Simulation summary

formula & space group & system & method & remark & result \\
\hline
Co3CuAl2 & P4mm & +3% biaxial strain in the (001) plane & r²SCAN & - & DOS near E_F (about ±0.2 eV) 0.708 states/eV per atom; spin polarization P close to the Fermi level -52.96 %; maximum atom-resolved spin moment 1.775 μ_B; E_strain 5.468 meV per atom; mean in-plane stress (negative in compression) 3.151 GPa \\
ZrCu4ZnAl2 & P4/mmm & - & GGA-PBEsol & - & DOS near E_F (about ±0.2 eV) 0.324 states/eV per atom; VRH shear modulus G 60.55 GPa; polycrystalline Young's modulus (Hill) 157.7 GPa; C11 229.5 GPa; C12 60.69 GPa; C13 109.6 GPa \\
SmIr2Si2 & I4/mmm & - & HSEsol & - & DOS near E_F (about ±0.2 eV) 0.439 states/eV per atom; spin polarization P close to the Fermi level 46.29 %; maximum atom-resolved spin moment 5.713 μ_B \\
Ag2In2Sb & P-3m1 & - & BEEF-vdW & doubtful: it relaxed to a cell whose proportions differ from the given one's by over 8% & DOS near E_F (about ±0.2 eV) 0.516 states/eV per atom \\
TaTiGe2Si2 & Amm2 & - & mBEEF & - & DOS near E_F (about ±0.2 eV) 0.485 states/eV per atom \\
Ca2Rh2Zn & Immm & - & HISS & doubtful: it relaxed to a cell whose proportions differ from the given one's by over 8% & DOS near E_F (about ±0.2 eV) 0.211 states/eV per atom \\
fluorite-type PtGa2 & - & -1% uniaxial strain along [001] & GGA-PBEsol & - & DOS near E_F (about ±0.2 eV) 0.378 states/eV per atom; mean Fermi speed 10.58 10⁵ m/s; directionally averaged bare plasma frequency 8.277 eV; unscreened plasma energy in the basal plane 8.348 eV; c-axis unscreened plasma energy 8.134 eV; (ρλ)_avg over directions 8.075 10⁻¹⁶ Ω m² \\
V2Ni3 & I4/mmm & on the lattice of V2Pd3 & LDA & - & DOS near E_F (about ±0.2 eV) 1.250 states/eV per atom \\